According to PET-OMat-S (machine-learned potential), Al7Co (No. 12) has a bulk modulus of 96 GPa.